Calculated properties

## monoclinic Cu2SO3 [P21/c, #14], (010) in-plane biaxial strain of +1.6%
r²SCAN results
atomic volume: 12 Å³ per atom